Computed values

DFT (r2SCAN) gives chalcopyrite silver gallium telluride a Hill-averaged shear modulus GH of 18.33 GPa, a Young's modulus E in the Hill approximation of 48.68 GPa, a C11 of 63.87 GPa, a C12 of 38.49 GPa, a C13 of 39.92 GPa and a C33 of 59.98 GPa.
DFT (PBEsol) predicts that MgCd2SSe2 (space group Imm2) has a Hill-averaged shear modulus GH of 15.93 GPa, a Young's modulus E in the Hill approximation of 43.45 GPa, a Poisson's ratio (Hill) of 0.364, a vL (polycrystal) of 4.001 km s⁻¹ and a polycrystalline transverse sound velocity of 1.853 km s⁻¹.